Computed values

MACE-MPA-0 (machine-learned potential) gives rhombohedral Al4Ti3O12 (R-3, No. 148) a lowest optical phonon at the zone centre (negative if imaginary) of 84.61 cm⁻¹.
DFT-PBEsol predicts that thortveitite (scandium pyrosilicate) has a lowest optical phonon at the zone centre (negative if imaginary) of 140.3 cm⁻¹, a mean electronic relative permittivity of 3.596 and a long-wavelength refractive index (mean over directions) of 1.896. Measurements on it find a refractive index of 1.793 (thortveitite, single crystal, at 589 nm, middle principal value).